initially bare SrO-terminated tetragonal SrTiO3(001) surface with 2 Cl in place of each of 2.5 O per nm², 1.21 nm² cell
functional: HSE06//r2SCAN+rVV10
remark: a rebuilt layer, which a real surface needn't reach
shift of the vacuum level from the unmodified surface (against the potential deep in the slab): 3.00 eV

atomic Si adsorbed on Si-terminated tetragonal WSi2(112) precovered with 14.5 O per nm², 1.24 nm² cell
functional: RPBE//rev-vdW-DF2
remark: the same calculation in rev-vdW-DF2 missed its lab check on clean surfaces; the surface itself rearranges; the layer rearranges into a lower form than its reference; may include a further rebuilding of the surface
formation energy (against SiH4(g) and H2(g)): -0.35 eV
change in adsorption energy from the clean surface (positive if weaker): -0.40 eV

amorphous phase of In-Ga-Zn-O with 1:2:1 cation stoichiometry, Ga atom (bonded to 5 O at 1.86 to 2.11 Å), defect-free, quenched sample 7
functional: r2SCAN meta-GGA
remark: such values missed their lab check; a learned potential made the glass
quadrupole coupling C_Q of ⁷¹Ga: -20.9 MHz
field-gradient asymmetry η: 0.25

gaseous GeClBr, name: bromochlorogermylene
functional: binary-encounter-Bethe (BEB) theory on Hartree-Fock orbitals with an ωB97M-V threshold
remark: this method missed its lab check
peak total electron-impact ionization cross section: 10.5 Å²

surface reaction RhF6(ads) + Si(ads) → RhF5(ads) + SiF(ads) on Rh(111) bearing 9.9 preadsorbed Si per nm², 1.01 nm² cell
functional: rev-vdW-DF2
remark: this method missed its lab check on clean surfaces' barriers; the surface itself rearranges; only an estimate, as no saddle converged
energy of the transition state less that on the clean surface, both relative to the gas: -1.73 eV

(Zn, Si) co-doped layered hexagonal Al0.67Sc0.33N with 2.08% Zn and 2.08% Si on the cation sites, layers held flat, stress-free, one quasi-random Al30Sc16SiZnN48 cell
functional: DFT (PBEsol)
remark: not checked against measurements
energy relative to the wurtzite phase: 45.9 meV per formula unit

elementary step SiH2Cl2* → SiHCl2* + H* on the Si termination of NiSi2(111) at 8.7 nm⁻² Cl precoverage, 1.15 nm² cell
functional: RPBE//rev-vdW-DF2
remark: the surface itself rearranges
energy of the transition state relative to the gas-phase reactant: 3.01 eV

Zr-doped α-Ga2O3 (R-3c) with 6.25% of the Ga sites substituted (2.6×10²¹ cm⁻³), periodic array of neutral dopants, at the undoped r2SCAN lattice, no spin-orbit coupling
functional: r2SCAN meta-GGA
remark: the same calculation in HSE06 missed its lab check; the Fermi level is uncertain
Fermi level above the valence band edge: 5.378 eV

ferroelectric LiNbO3 in R3c, Co on Nb's site, with the pure elements as reservoirs
functional: r2SCAN with HSE06 band edges
remark: not checked against measurements
formation energy with Fermi level in mid gap: 8.15 eV
most stable charge with Fermi level in mid gap: -2 e

wurtzite GaN in P63mc, Li on Ga's site next to interstitial H, in its lowest form at each charge
functional: HSEsol
remark: not checked against measurements
transition level above valence band (0/-1): 0.53 eV
pressure coefficient of the transition level's height above the valence band (0/-1): -6 meV/GPa
pressure coefficient of the transition level's depth below the conduction band (0/-1): 43 meV/GPa

the reaction AlH3(N(CH3)3)* → AlH3* + N(CH3)3* on Al/Co-terminated CoAl(110) precovered with 6.6 Cl per nm², 0.91 nm² cell
functional: RPBE//rev-vdW-DF2
remark: no saddle was found on the path
energy of the proposed path's top relative to the gas-phase reactant: -0.90 eV

OsAl in Pm-3m, free-standing 1.05 nm thick (100) film, 7 atomic layers, both faces Al-terminated, 300 K, current along [011]
functional: r2SCAN meta-GGA
remark: not checked against measurements
ballistic conductance per width: 12.0 G₀/nm
ballistic conductance per cross-sectional area: 0.885 ×10¹⁵ S/m²
ratio to the bulk's ballistic conductance per area: 0.652
ratio to the bulk's conductivity (at the same constant relaxation time): 0.541

hexagonal La2O3, substitutional Ge on the La site next to an O vacancy defect, charge -1, on the O site with 4 La at 2.37 to 2.45 Å, atom: Ge with 2 O at 1.98 to 2.08 Å, part of the defect
functional: r2SCAN meta-GGA
Bader charge of Ge (ground state): 0.16 e

amorphous In-Ga-O with In:Ga = 3:1, In atom (bonded to 6 O; 3.81 Å from the defect) at an O vacancy holding one H (charge -1; as H on metal; the missing O was bonded to 3 In and 1 Ga; nearest metals Ga at 1.7 Å, In at 1.9 Å, In at 2.4 Å, In at 2.5 Å and In at 3.6 Å)
functional: r2SCAN meta-GGA
remark: such values missed their lab check, which had only other elements; a learned potential made the glass; it may ionize in a larger cell; metals trap two of the electrons, and in HSE06 such forms are almost never as stable as charge +1
quadrupole coupling C_Q of ¹¹⁵In: -306 MHz
field-gradient asymmetry η: 0.04

amorphous phase of In-Ga-Zn-O with 1:3:6 cation stoichiometry, O atom (bonded to 1 Ga and 3 Zn at 1.86 to 2.11 Å), defect-free, quenched sample 8
functional: r2SCAN meta-GGA
remark: such values missed their lab check; a learned potential made the glass
quadrupole coupling C_Q of ¹⁷O: -2.23 MHz
field-gradient asymmetry η: 0.17

WSe2, recoiling Se atom, 2H polytype, bonded to 3 W, 150-atom cell at 0 K, at r2SCAN+rVV10's lattice, kicked along [0.8 -1 0.2 -0.14], 60° from pointing at a bonded neighbour, on a line that passes 1.5 Å from the Se atom 3.0 Å ahead
functional: r2SCAN molecular dynamics
remark: not checked against measurements
energy stored in the relaxed damage (after a recoil of 15.7 eV): 6.76 eV
energy stored in the relaxed damage (after a recoil of 17.2 eV): 6.83 eV

alpha-quartz SiO2 in P3221, substitutional C on the O site next to a Na interstitial, charge 0, spin 1/2, about C1 symmetry, nucleus: Si with 3 O at 1.61 to 1.64 Å and 1 C at 1.82 Å, 1.82 Å from the atom with the most spin
functional: r2SCAN on HSE06 geometries
net spin on the atom (in its Voronoi cell): 0.013 electrons

monoclinic (P21/c) ZrO2 with Tm on 6.25% of the cation sites and compensating vacancies on 1.56% of the O sites, stress-free, one quasi-random Zr30Tm2O63 cell
functional: DFT-LDA
remark: not checked against measurements
energy relative to the polar Pca21 phase: -32.0 meV per formula unit

the aqueous cleavage of the Si-Si bond of SiH2-SiH2 in the ring SiH2(SiH2)5 (a cluster model of amorphous silicon) by HF2⁻, 3 further explicit waters, etchant at 1 mol/L, associative path
functional: r2SCAN-D4/SMD//B3LYP-D4
remark: this method missed its lab check; no saddle was found, so a constrained structure stands in for it
Gibbs energy of the second transition state relative to the separated reactants (Si-Si breaks, 25 °C): 93.3 kJ/mol

Ni2Si in Pnma, free-standing 1.23 nm thick (100) film, 30 atomic layers, both faces Ni-terminated and cut 0.63 Å above the next Ni layer, 300 K, current along [001]
functional: r2SCAN meta-GGA
remark: not checked against measurements
ballistic conductance per width: 5.55 G₀/nm
ballistic conductance per cross-sectional area: 0.348 ×10¹⁵ S/m²
ratio to the bulk's ballistic conductance per area: 0.577
ratio to the bulk's conductivity (at the same constant relaxation time): 0.340

heavily Mg-doped Si3Ge (P-4m2) with 6.25% substitution on the Ge sublattice (7.5×10²⁰ cm⁻³), ordered alloy, periodic array of neutral dopants, at the undoped r2SCAN lattice, no spin-orbit coupling
functional: LAK on r2SCAN geometries
remark: not checked against measurements; its carriers are neither clearly free nor bound; the valence band edge is ill-defined
calculated mean energy of the minority-spin impurity band in the gap (above the valence band edge): 0.20 eV
calculated bottom of the minority-spin impurity band in the gap (above the valence band edge): 0.00 eV
calculated top of the minority-spin impurity band in the gap (above the valence band edge): 0.45 eV
filling of the minority-spin impurity band in the gap: 18 %
share on Mg of the minority-spin impurity band in the gap: 5 %
share on Mg's neighbors of the minority-spin impurity band in the gap: 34 %

polar orthorhombic (Pca21) HfO2 with Li on 6.25% of the cation sites and compensating vacancies on 4.69% of the O sites, stress-free, one quasi-random Hf30Li2O61 cell
functional: HSE06 hybrid DFT
remark: not checked against measurements
mean optical permittivity: 4.24

Al2O3 on Si(001), Si atom (bonded to 4 Si at 2.35 to 2.36 Å; 5.8 Å from the defect's centre; 7.2 Å into the Si from the interface) at interstitial H (charge -1; 7.4 Å into the Si from the interface) in a stack
functional: PBEsol ΔSCF on HSE06 geometries
remark: atoms' shifts narrowly missed their lab check; one small model of the interface; the frozen core made Si's shifts 12% too large in test molecules
core-level Si 2p binding-energy shift (relative to the mean line inside the Si without the defect): -0.22 eV
initial-state part of the Si 2p shift (relative to the mean line inside the Si without the defect): -0.22 eV
final-state (screening) part of the Si 2p shift (relative to the mean line inside the Si without the defect): 0.00 eV

bare (-111) surface of monoclinic HfO2, band of the Hf-N stretch of N bonded to two C and Hf (mixed with the torsion of CH3 bonded to N; one mode per cell) at the reacting site after the step SiMe2(NMe2)2 → SiMe2(NMe2)* + NMe2*, 1.3 nm² cell
functional: DFT (PBEsol)
remark: not checked against measurements; the product may have lower forms; less sure, as it couples to atoms that were held; rough, from few k-points
infrared intensity (per cell, summed over both in-plane directions): 30 km/mol

amorphous Ga2O3, O atom (bonded to 3 Ga at 1.82 to 1.93 Å) (the lower in coupling of 2 such), defect-free, quenched sample 8
functional: r2SCAN meta-GGA
remark: such values missed their lab check; a learned potential made the glass; the sign means little, as η is near 1
quadrupole coupling C_Q of ¹⁷O: -4.12 MHz
field-gradient asymmetry η: 1

gaseous TaF3Cl2, name: dichlorotrifluorotantalum
functional: binary-encounter-Bethe (BEB) theory on G0W0 levels//ωB97X-D3(BJ)
remark: not checked against measurements
total electron-impact ionization cross section at 15 eV: 0.613 Å²
total electron-impact ionization cross section at 20 eV: 3.28 Å²
total electron-impact ionization cross section at 30 eV: 7.59 Å²
total electron-impact ionization cross section at 50 eV: 11.6 Å²
total electron-impact ionization cross section at 70 eV: 13.0 Å²
total electron-impact ionization cross section at 100 eV: 13.2 Å²

uncovered (110) face of molybdenum, band of the C-H stretch of CH bonded to two C and Co (the lower in wavenumber of 2 such; 2 modes per cell) at the reacting site after the step CoCp(CO)2 → Co(C5H5)(CO)* + CO*, 1.1 nm² cell
functional: r2SCAN+rVV10
remark: such values missed their lab check in r2SCAN+rVV10; the product may have lower forms
harmonic wavenumber of the band's lowest mode: 3149 cm-1
harmonic wavenumber of the band's highest mode: 3163 cm-1

Si(100)-(2×1), with one I on each dimer atom, etch step (*Si)2(*SiI)SiI + HF(g) → (*Si)2(*SiI)SiF + HI(g) (HF replacing I), 1.18 nm² cell
functional: HSE06-D3(BJ)//r2SCAN+rVV10
remark: not checked against measurements; includes the strain of a crowded layer
adsorption energy before reaction (negative if bound): -0.21 eV
reaction energy (from the separated reactants to the separated products): 0.00 eV
reaction energy (from the separated reactants to the adsorbed products, before desorption): -0.37 eV
desorption energy of the gaseous product: 0.38 eV

clean Al(111) single-crystal surface, ordered monolayer of the carboxylic acid C12H22O2 (R-COOH → RCOO* + ½ H2, R = undec-10-enyl), 4.84 molecules per nm², 1 per cell
functional: rev-vdW-DF2
remark: this kind of calculation missed its lab check; such tilts were far too large
tilt of the tails from the surface normal: 33 degrees

elementary step HI* → H* + I* on the Si-terminated TaSi2(10-12) surface bearing 6.5 pre-adsorbed I per nm², 1.53 nm² cell
functional: harmonic transition-state theory on rev-vdW-DF2
remark: this method missed its lab check on clean surfaces' barriers; the barrier may be too high, as the path starts above the reactants' lowest state; the layer rearranges into a higher form than its reference, and a lower one may exist; the search may have missed a lower arrangement of the layer
log10 of the reaction probability per collision from the gas (300 °C, if the layer doesn't block it): -8.8

amorphous In-Ga oxide (In:Ga = 1:5), Ga atom (bonded to 4 O at 1.86 to 1.88 Å), defect-free, quenched sample 8
functional: HSE06 on r2SCAN geometries
remark: such values missed their lab check; a learned potential made the glass
quadrupole coupling C_Q of ⁷¹Ga: 17.6 MHz

orthorhombic Pca2_1 Hf0.5Zr0.5O2 with Gd and Si on 6.25% and 3.12% of the cation sites and compensating V_O on 1.56% of the O sites, stress-free, one quasi-random Zr15Hf14Gd2SiO63 cell, single domain, axis 1 the long one and 3 along the polarization as counted from fluorite
functional: r2SCAN+rVV10
remark: not checked against measurements
piezoelectric constant d33: -0.8 pm/V
piezoelectric constant d31: -0.8 pm/V
piezoelectric constant d32: -2.2 pm/V
piezoelectric constant d15: 2.3 pm/V
piezoelectric constant d24: 12.6 pm/V
piezoelectric constant d33,f of a clamped film (along c): -1.81 pm/V